DFT results

Q: What does LAK give for a neutral vacancy on the Ti sublattice in rhombohedral Cd2TiSnO6 [R3, No. 146] (calculated in a cell of 40 atoms)?
A: The computed widest gap near the Fermi level is 1.979 eV and the computed gap between filled and empty levels is 0.000 eV.

Task: estimate the PBE0@PBE result for neutral Se on the S site (site 1 of 2) in trigonal Cd5ZnS2Se4 [P3m1, No. 156] (calculated in a cell of 36 atoms) (remark: doubtful).
Answer: computed gap between filled and empty levels 2.232 eV

Q: What does DFT (LDA) give for a rhombohedral InGaNSb(11-20) slab [R3m, No. 160] (7.8 Å slab)?
A: The surface energy is 0.4 J/m2.

Q: What does PBE+D3(BJ) give for an isolated sheet of monoclinic Sn3S4Se2 [Cm, No. 8] (2 monolayers) (remark: doubtful)?
A: The electron affinity is 5.4 eV.

Q: What does DFT-PBE give for the (11-20) surface of Li2MgSnGe2 [R3m] (6.8 Å film)?
A: The density of states within about 0.2 eV of the Fermi level is 0.518 states/eV per atom.

Q: What does DFT-PBEsol give for trigonal ordered Mg0.25Hg0.25Zn0.5S [P3m1, No. 156]?
A: The lattice constant a is 3.914 Å, the lattice constant c is 12.98 Å, the density is 4.667 g/cm³, the mean distance to the nearest neighbour is 2.376 Å and the shortest distance between two atoms is 2.316 Å.

Task: estimate the HSE06@PBE result for an orthorhombic ordered SnS1.5Se0.5(110) slab [Imm2, No. 44] (15.7 Å slab).
Answer: computed band gap 1.3 eV

Task: estimate the PBE+D3(BJ) result for BiS2 [C2/m] (remark: doubtful: it includes the strain energy of another functional's geometry).
Answer: formation energy -0.4 eV/atom